DFT results

Formula, Space group, System, Functional, Third-order force as a percentage of the second-order force for classical thermal displacements, Four-phonon scattering as a percentage of all scattering of heat-carrying phonons, Percentage of κ_lat carried by phonon coherences
β-Si3N4, P63/m, at 300 K, r²SCAN, 11, 2, 0.00
SrCa(O2)2, C2, at T = 300 K, r²SCAN, 24, 12, 4
MnMoSe4, P-6m2, at T = 300 K, r²SCAN+rVV10, 14, 4, 0.00
BaSr4Te5, I4/mmm, at 300 K, r²SCAN+rVV10, 20, 15, 3
Ag2Mg2TeO6, C2/m, at T = 600 K, r²SCAN, 22, 18, 7
ZnCoPdO4, Imma, at 300 K, r²SCAN+U, 16, 5, 1
EuSnF7, P2_1, at T = 300 K, r²SCAN, 19, 34, 51
Ca2Bi2Se5, P-3m1, at T = 300 K, r²SCAN+rVV10, 20, 7, 7
BaRh2Ge4S6, Pbca, at T = 300 K, r²SCAN, 14, 5, 4
La2N2Se, C2/c, at T = 600 K, r²SCAN, 23, 16, 14
CuB4O7, Cmcm, at 300 K, r²SCAN, 10, 5, 2
WOF3, P2_12_12_1, at T = 300 K, r²SCAN+U, 18, 13, 10